DFT results

K3NbO2SeS (space group Cmc21); HSE12s; computed band gap 3.9 eV